We ran LAK on r2SCAN geometries on an O atom (bonded to 3 In and 1 Zn; 2.71 Å from the defect) at an O vacancy holding one H (charge -1; as H on metal; the missing O was bonded to 3 In and 1 Zn; nearest metals In at 2.0 Å, In at 2.1 Å, Zn at 2.4 Å, Zn at 3.2 Å and Zn at 3.2 Å) in a-In–Ga–Zn–O with cation ratio In:Ga:Zn = 2:1:3 (remark: such values missed their lab check; a learned potential made the glass; it may ionize in a larger cell; metals trap two of the electrons, and in HSE06 such forms are almost never as stable as charge +1; includes a lasting rearrangement of the glass) and found that its ¹⁷O quadrupole coupling C_Q (eQV_zz/h) is 2.38 MHz.